When interstitial C (C_i) in low quartz (silica) (charge +1, spin 1/2, about C1 symmetry, nucleus: O with 1 C at 1.17 Å, part of the defect and with the most spin) is calculated with r²SCAN on HSE06 geometries (remark: a lower, rearranged state exists; in a test radical the isotropic part was over 25% off the all-electron value), the ¹⁷O A_iso is -44.2 MHz and the axial component of the ¹⁷O hyperfine tensor, (A∥ − A_iso)/2 is -74.4 MHz.

We ran r²SCAN on HSE06 geometries on N substituting for O (NO) in cubic yttria (charge 0, spin 1/2, about C1 symmetry, nucleus: O with 4 Y at 2.26 to 2.33 Å, 3.04 Å from the atom with the most spin) (remark: in a test radical the isotropic part was over 25% off the all-electron value) and found that its ¹⁷O A_iso is -10.7 MHz and its axial component of the ¹⁷O hyperfine tensor, (A∥ − A_iso)/2 is -5.61 MHz.

We ran PBEsol on HSE06 geometries on interstitial C (C_i) in m-zirconium dioxide (charge +1, spin 1/2, about C1 symmetry, nucleus: O with 4 Zr at 2.10 to 2.26 Å, 2.57 Å from the atom with the most spin) (remark: this charge is never the stable one) and found that its ¹⁷O A_iso is -14.2 MHz, its axial component of the ¹⁷O hyperfine tensor, (A∥ − A_iso)/2 is -2.85 MHz, its ¹⁷O C_Q is -0.89 MHz and its local spin population from Voronoi analysis is 0.020 electrons.

When Co substituting for Hf (CoHf) in monoclinic hafnia (P21/c) (charge +2, spin 3/2, about C1 symmetry, nucleus: O with 3 Hf at 2.13 to 2.20 Å, 2.9 Å from the atom with the most spin) is calculated with DFT-HSE06 (remark: a lower, rearranged state exists; the ground state is unsure), the ¹⁷O A_iso is -16.7 MHz, the axial component of the ¹⁷O hyperfine tensor, (A∥ − A_iso)/2 is -39.8 MHz, the ¹⁷O C_Q is -12.6 MHz, the EFG asymmetry (V_xx − V_yy)/V_zz is 0.04, the local spin population from Voronoi analysis is 0.767 electrons and the atomic s spin population ρ_s (PAW sphere) is 0.012 electrons.

When interstitial O complexed with interstitial O (O_i–O_i) in sapphire (aluminum oxide) (charge +1, spin 1/2, about C1 symmetry, nucleus: O with 1 O at 1.39 Å and 2 Al at 1.80 to 1.83 Å, part of the defect, 2.14 Å from the atom with the most spin) is calculated with PBEsol on HSE06 geometries, the ¹⁷O A_iso is -5.25 MHz, the axial component of the ¹⁷O hyperfine tensor, (A∥ − A_iso)/2 is -14.3 MHz, the ¹⁷O C_Q is -16.1 MHz and the local spin population from Voronoi analysis is 0.080 electrons.

When La substituting for Zr (LaZr) in ordered Hf0.5Zr0.5O2 (Pc) (polar orthorhombic phase, Hf and Zr in alternate (001) planes, charge +2, spin 3/2, about C1 symmetry, nucleus: O with 2 Hf at 2.09 to 2.32 Å, 1 Zr at 2.26 Å and 1 O at 2.29 Å, 2.81 Å from the atom with the most spin) is calculated with DD-PBE0 on HSE06 geometries (remark: a lower, rearranged state exists; the ground state is unsure; the defect's images may have set the spin's place), the ¹⁷O A_iso is -15.0 MHz, the axial component of the ¹⁷O hyperfine tensor, (A∥ − A_iso)/2 is -29.4 MHz, the ¹⁷O C_Q is -9.19 MHz and the local spin population from Voronoi analysis is 0.558 electrons.

We ran r²SCAN on HSE06 geometries on interstitial H complexed with Fe substituting for Ga (H_i–Fe_Ga) in monoclinic gallium(III) oxide (charge +1, spin 5/2, on the Ga site with 6 O at a mean 2.00 Å, about Cs symmetry, nucleus: O with 2 Ga at 1.84 to 1.96 Å and 1 Fe at 1.92 Å, 1.92 Å from the atom with the most spin, mean of 2 alike) (remark: in a test radical the isotropic part was over 25% off the all-electron value) and found that its ¹⁷O A_iso is -16.1 MHz and its axial component of the ¹⁷O hyperfine tensor, (A∥ − A_iso)/2 is -2.14 MHz.

We ran DFT-HSE06 on Ir substituting for Ga (IrGa) in IGZO (P2/m) (Ga and Zn ordered in rows, charge +1, spin 1/2, about Cs symmetry, nucleus: O with 1 Ir at 2.01 Å and 3 In at 2.21 to 2.29 Å, 2.01 Å from the atom with the most spin) and found that its ¹⁷O A_iso is -1.11 MHz, its axial component of the ¹⁷O hyperfine tensor, (A∥ − A_iso)/2 is -1.48 MHz, its ¹⁷O C_Q is -4.44 MHz, its EFG asymmetry (V_xx − V_yy)/V_zz is 0.06, its local spin population from Voronoi analysis is 0.008 electrons and its local p-channel spin population (PAW-sphere projection) is 0.003 electrons.

We ran PBEsol on HSE06 geometries on Se substituting for O (SeO) in zinc oxide (charge +1, spin 1/2, about C1 symmetry, nucleus: O with 4 Zn at 1.93 to 2.02 Å, 3.21 Å from the atom with the most spin) and found that its ¹⁷O A_iso is -6.54 MHz, its axial component of the ¹⁷O hyperfine tensor, (A∥ − A_iso)/2 is -10.3 MHz, its ¹⁷O C_Q is -1.09 MHz and its local spin population from Voronoi analysis is 0.065 electrons.

When Al substituting for Si (AlSi) in zircon-type hafnium silicate (charge 0, spin 1/2, about Cs symmetry, nucleus: O with 1 Si at 1.63 Å and 2 Hf at 2.12 to 2.27 Å, 2.8 Å from the atom with the most spin, mean of 2 alike) is calculated with DFT-HSE06 (remark: a lower, rearranged state exists), the ¹⁷O A_iso is -2.74 MHz, the axial component of the ¹⁷O hyperfine tensor, (A∥ − A_iso)/2 is -3.29 MHz, the ¹⁷O C_Q is -2.65 MHz, the EFG asymmetry (V_xx − V_yy)/V_zz is 0.84, the local spin population from Voronoi analysis is 0.016 electrons and the local p-channel spin population (PAW-sphere projection) is 0.015 electrons.

When an oxygen divacancy (VO–VO) in quartz-type germania (charge +1, spin 1/2, about C1 symmetry, nucleus: O with 2 Ge at 1.73 to 1.76 Å, 3.88 Å from the atom with the most spin) is calculated with DFT-HSE06 (remark: this charge is never the stable one), the ¹⁷O A_iso is -16.4 MHz, the axial component of the ¹⁷O hyperfine tensor, (A∥ − A_iso)/2 is -7.51 MHz, the ¹⁷O C_Q is -7.53 MHz, the EFG asymmetry (V_xx − V_yy)/V_zz is 0.60, the local spin population from Voronoi analysis is 0.042 electrons and the atomic s spin population ρ_s (PAW sphere) is 0.002 electrons.